First-principles data

Crystal  Space group  Case  Functional  Remark  Equilibrium E_a for Os-vacancy-assisted diffusion from the ground-state site, Os-rich [eV]  Activation energy for Al-vacancy-mediated diffusion at equilibrium under Os-rich conditions, referenced to the most stable site [eV]  Activation energy for Os-vacancy-mediated diffusion at equilibrium under Al-rich conditions, referenced to the most stable site [eV]  Equilibrium E_a for Al-vacancy-assisted diffusion from the ground-state site, Al-rich [eV]
OsAl  Pm-3m  dissolved Zr, rich limits set by the pure elements or spontaneous vacancies, ignoring other compounds  PBEsol on r²SCAN geometries  the same calculation in r2SCAN missed its lab check; this route is in doubt  5.33  6.10  3.63  7.22